r2SCAN+rVV10 gives Mo(NtBu)2(NMe2)2 adsorbed on W(110), with half a layer of O in threefold hollows (2×1) (coverage 0.59 per nm², intact) a shortest bond from adsorbate Mo to surface O of 2.27 Å, a shortest bond from adsorbate N to surface W of 2.33 Å, a largest change in Mo-N bond length on adsorption of 0.213 Å and a largest change in C-N bond length on adsorption of 0.039 Å. r2SCAN+rVV10 predicts that MoO2Cl2 adsorbate on a bare m-WO3(001) slab (molecularly adsorbed at 0.92 per nm²) has a shortest bond from adsorbate Mo to surface O of 2.22 Å, a shortest bond from adsorbate O to surface W of 2.21 Å, a largest change in Mo-O bond length on adsorption of 0.070 Å and a largest change in Mo-Cl bond length on adsorption of 0.044 Å.